Computed values

Q: What does HSE12 give for the (010) surface of α-HGaO2 (Pnma) (7.4 Å film)?
A: The theoretical smallest direct gap is 4.895 eV.
In the lab, HGaO2 (α, orthorhombic, Pnma) shows an optical gap of 5.27 eV (direct allowed, sol-gel film on quartz annealed at 300 C, UV-VIS absorption).

Q: What does WC give for the (0 1 0) orthorhombic F1 Tl1 surface (Pmmn, no. 59) (d_slab = 4.4 Å)?
A: The theoretical smallest direct gap is 3.898 eV.

Task: estimate the HSE06 result for the (0 1 0) orthorhombic Hg2 In1 Rb1 Te4 surface (I222, no. 23) (d_slab = 8.8 Å).
Answer: theoretical smallest direct gap 2.731 eV

Q: What does HISS give for the (1 1 0) tetragonal Cd1 Hg1 Te2 surface (I4̄2d, no. 122) (d_slab = 6.9 Å)?
A: The theoretical smallest direct gap is 2.047 eV.

Task: estimate the HSE06 result for trigonal Cd1 Pb5 S6 (P3̄m1, no. 164).
Answer: theoretical smallest direct gap 1.024 eV and hole mass (harmonic mean over directions) 0.218 m_e

Q: What does HSE06 give for Cd3Se2Te (Fdd2)?
A: The theoretical smallest direct gap is 1.387 eV.

Task: estimate the HISS result for monoclinic Cd1 Pb3 Sn1 Te5 (Cm, no. 8).
Answer: theoretical smallest direct gap 1.072 eV and hole mass (harmonic mean over directions) 0.176 m_e

Task: estimate the LDA result for the (0 0 1) orthorhombic Hf1 O5 Y2 surface (Cmcm, no. 63) (d_slab = 16.1 Å).
Answer: theoretical smallest direct gap 3.267 eV

Task: estimate the MS0 result for an isolated sheet of trigonal Bi1 Br1 Po1 (P3m1, no. 156) (1-layer slab).
Answer: theoretical smallest direct gap 1.421 eV

Q: What does HSE06 give for the (1 0 0) tetragonal Ba1 Ge2 Ir1 Ru1 surface (I4̄m2, no. 119) (d_slab = 8.5 Å)?
A: The theoretical smallest direct gap is 0.400 eV.

Q: What does LDA give for an isolated sheet of beta-As₂Te₃ (R3̄m, no. 166) (N = 3 layers)?
A: The theoretical smallest direct gap is 0.420 eV.
Experimentally, bulk As2Te3 (monoclinic, C2/m) has a band gap of 1.0 eV (0 K).

Task: estimate the HSE06 result for trigonal Br6 Ge1 Sb1 Tl1 (P312, no. 149).
Answer: theoretical smallest direct gap 2.782 eV

Task: estimate the rVV10 result for orthorhombic Bi1 F1 S1 (Pnma, no. 62).
Answer: theoretical smallest direct gap 1.916 eV

Q: What does r²SCAN+D3(BJ) give for an isolated sheet of monoclinic F1 In1 Se1 (C2/m, no. 12) (1-layer slab)?
A: The theoretical smallest direct gap is 2.305 eV.

Task: estimate the PBEsol result for the (1 1 0) tetragonal Fr4 Hf1 Te4 surface (I4̄2m, no. 121) (d_slab = 16.4 Å).
Answer: theoretical smallest direct gap 2.085 eV

Task: estimate the HISS result for HgZnSe2 (Cm).
Answer: theoretical smallest direct gap 1.210 eV and hole mass (harmonic mean over directions) 0.221 m_e